Calculated properties

diamond-cubic germanium in Fd-3m, interstitial Fe (Fe_i), net charge: +1, number of unpaired electrons: 3 | DFT (r2SCAN) (remark: rough, as its electronic state depends on the k-points; rough, as an atom is too loosely held to be harmonic) | stretching force constant between Fe and Ge (the 2 nearest Ge): 2.9 eV/Å² | stretching force constant between Fe and Ge (the 3rd nearest Ge): 2.8 eV/Å² | stretching force constant between Fe and Ge (the 4th nearest Ge): 3.3 eV/Å² | stretching force constant between Fe and Ge (the 5th to 6th nearest Ge): 0.8 eV/Å² | stretching force constant between Fe and Ge (the 7th nearest Ge): 0.7 eV/Å² | stretching force constant between Fe and Ge (the 8th to 9th nearest Ge): 1.0 eV/Å²
Si(001)-2×1 with all other surface sites capped by H, band of the Si-H stretch of SiH bonded to three Si (one mode per cell) at the reacting site after the step Si2H6(g) → Si2H5* + H* (at the two atoms of one dimer (bare Si and bare Si)), 2.4 nm² per periodic cell | rev-vdW-DF2 (remark: the product may have lower forms) | harmonic wavenumber: 2077 cm-1
oxidation of the Si-Sn bond in the SiGeSn cluster model Si(OH)3-SnH3 by aqueous peracetic acid, explicit solvation by 3 extra waters, 1 molar etchant, oxidation in more than one elementary step | ωB97M-V/SMD//B3LYP-D4 (remark: this method missed its lab check) | Gibbs energy of the product complex relative to the separated reactants (25 °C): -461.7 kJ/mol
reaction Mo(N(CH3)2)2* + H* → Mo(N(CH3)2)* + HN(CH3)2* on Mo(110) | optB88-vdW//rev-vdW-DF2 (remark: the same calculation in rev-vdW-DF2 missed its lab check; the saddle is only one stage's, and another may be higher; DFT didn't follow the whole path) | activation barrier from the separately adsorbed reactants: 1.71 eV
amorphous In-Ga-Zn-O (In:Ga:Zn = 1:1:2), O atom (neighbours Ga at 1.81 Å (which has 3 O), In at 2.07 Å (5 O), In at 2.16 Å (5 O); 2.71 Å from the defect) at an O vacancy (charge +1; the missing O was bonded to 1 In and 2 Ga; nearest metals Ga at 1.8 Å, In at 2.3 Å, Ga at 3.0 Å, Zn at 3.1 Å and Ga at 3.4 Å) | HSE06 on r2SCAN geometries (remark: a learned potential made the glass; it may ionize in a larger cell; this form is never the stable one in HSE06) | net s spin on the atom (in its PAW sphere): 0.013 electrons | net p spin on the atom (in its PAW sphere): 0.062 electrons
TiCl4 adsorbed on bare α-Al2O3(0001), coverage 0.73 per nm², intact | RPA@PBEsol//r2SCAN+rVV10 (remark: not checked against measurements; partly dissociated, with a bond stretched by over 18%) | adsorption energy (negative if bound): -3.08 eV
interstitial copper impurity in amorphous hydrogenated silicon-rich nitride (SiN:H, 13% H), q = +1, cell-to-cell mean | HSE06 on r2SCAN geometries (remark: not checked against measurements; the glass is a bond-switching model) | barrier to migrate 10 Å from its lowest site: 2.19 eV
gaseous TaCl4(NHtBu), name: (tert-butylamido)tetrachlorotantalum | r2SCAN-D4//ωB97X-D3(BJ) (remark: not checked against measurements; the ion is at best metastable) | adiabatic ionization energy: 8.38 eV
monoclinic hafnium oxide, Mo at the Hf position (MoHf), charge -1, spin 3/2, about C1 symmetry, nucleus: Hf with 7 O at 2.05 to 2.24 Å, 3.16 Å from the atom with the most spin | PBEsol on HSE06 geometries (remark: hardly checked against measurements for such a metal; the isotropic part lacks core polarization) | isotropic ¹⁷⁷Hf hyperfine coupling a: 9.72 MHz | axial ¹⁷⁷Hf hyperfine coupling b (A∥ = a + 2b): -0.18 MHz
α-quartz silica, As at the O position (AsO), total magnetization (μB): 1 for q = +2, 0 for q = +1, metastable minimum for q = +1 | DFT (r2SCAN) (remark: it has rearranged away from the named sites; a lower electronic state was found; a lower state was found; this method missed its lab check) | transition level above valence band (+2/+1): 2.41 eV | transition level below conduction band (+2/+1): 4.20 eV
bare a-InGaZnO4, surface Zn atom (bonded to 3 O, and to F of the adsorbate; 1.5 Å below the adsorbate-free surface's top heavy atom) beside intact adsorbed MoF6, θ = 0.86 nm⁻² | HSE06 ΔSCF on r2SCAN+rVV10 geometries (remark: its lab check passed, but had no case like this; one small patch, and a learned potential made the glass; partly dissociated, with a bond stretched by over 18%; a bond of the surface opens) | core-level Zn 2p3/2 binding-energy shift (relative to the substrate's own line): 0.45 eV
OSiO(ads) on Mo3Si(110) with Si termination | RPBE//rev-vdW-DF2 (remark: the same calculation in rev-vdW-DF2 missed its lab check) | formation energy (against H2O(g), SiH4(g) and H2(g)): -1.67 eV
unsupported (100) nanosheet comprising 10 cationic layers of t-ZrO2 (P42/nmc), indices defined for lattice constants 3.6, 3.6, 5.2 Å, nothing adsorbed | r2SCAN+rVV10 (remark: the same calculation in HSE06 missed its lab check; it may have no barrier to the lower form; only metastable; the k-mesh can miss a band edge) | ionisation energy (from the bulk band edge, mean of both faces): 7.00 eV
polar o-Hf0.5Zr0.5O2 with 6.25% of the cations replaced by Lu and 1.56% of the O sites left vacant as compensation, no applied stress, one quasirandom Hf15Zr15Lu2O63 supercell, single-domain homogeneous reversal, Pbcm-mediated, O crossing from one side of the cation planes to the other | r2SCAN+rVV10 (remark: not checked against measurements) | switching barrier: 151.0 meV per formula unit | energy of the reversed state relative to the start, with the dopants left in place: 3.1 meV per formula unit | spontaneous polarization (half the charge switched along c): 66.5 μC/cm²
gaseous RhO(OH), name: hydroxooxorhodium | ωB97M-V//ωB97X-D3(BJ) | ground-state spin multiplicity: 3
Sc–ligand bond scission on Al/Sc-terminated Al3Sc(111) (Sc(cyclo[CCHCHCHCH])* → Sc* + cyclo[CCHCHCHCH]*) | rev-vdW-DF2 (remark: the saddle has no imaginary mode on a rigid slab; the program warned about an electronic state; a much lower path may exist; DFT didn't follow the whole path) | Sc-C distance in the transition state (breaking bond): 3.63 Å | net Bader charge on the adsorbate in the transition state: -0.70 e | zero-point correction to the forward barrier: -0.01 eV